Crystal	Space group	Case	Theory	Remark	Result
MgTiNi	P4/nmm	-	r2SCAN	-	density of states within about 0.2 eV of the Fermi energy 0.815 states/eV per atom
(001) NbV2Ga2 surface	C2/m, #12	thickness t = 4.8 Å	HSE03	-	density of states within about 0.2 eV of the Fermi energy 0.459 states/eV per atom; spin polarization near the Fermi level -1.49 %; maximum local spin moment 2.401 Bohr magnetons
(100) InGa4Al surface	C2/m, #12	thickness t = 13.5 Å	mBEEF	doubtful	density of states within about 0.2 eV of the Fermi energy 0.355 states/eV per atom
(0001) Ta2Mo3 surface	R-3m, #166	thickness t = 4.6 Å	HSE12s	-	density of states within about 0.2 eV of the Fermi energy 0.853 states/eV per atom